Simulation summary

## NaPt3O4 (Pm-3n), C substituting for O, 1 in 16
vdW-DF-cx results
remark: doubtful: it includes the strain energy of another functional's geometry
energy of substitution: 2.71 eV

## Cu2ZnGeTe4 (I-42m), lead-for-copper substitution, on 1 of 8 sublattice sites
rMS-RPBEl results
remark: doubtful: it includes the strain energy of another functional's geometry
energy of substitution: 1.09 eV

## Ta2Ru3Pd3 (Pmmm), zinc-for-palladium substitution (next to 2 Pd, 6 Ru and 4 Ta), on 1 of 12 sublattice sites
HSE06 results
energy of substitution: 0.28 eV

## Hg2Zn5Se2Te5 (P1), Bi substituting for Hg (next to 4 Te), 1 in 4
rMS-RPBEl results
remark: doubtful: it includes the strain energy of another functional's geometry
energy of substitution: 1.56 eV

## RbUCuS3 (Cmcm), chlorine-for-sulfur substitution (5-fold site), on 1 of 18 sublattice sites
LDA results
remark: doubtful: it includes the strain energy of another functional's geometry
energy of substitution: 0.17 eV

## B1 gallium(III) nitride, ruthenium-for-gallium substitution, on 1 of 16 sublattice sites
r2SCAN+D3(BJ)-ATM results
remark: doubtful: the run may have ended in a false, metastable or unconverged electronic or spin state
energy of substitution: 2.36 eV

## Y8As4P3S (R-3m), antimony-for-phosphorus substitution, on 1 of 6 sublattice sites
MACE-MPA-0 (machine-learned potential) results
energy of substitution: 1.40 eV

## TiV2Co9 (P4/mmm), niobium-for-vanadium substitution, on 1 of 8 sublattice sites
PBEsol results
energy of substitution: 0.21 eV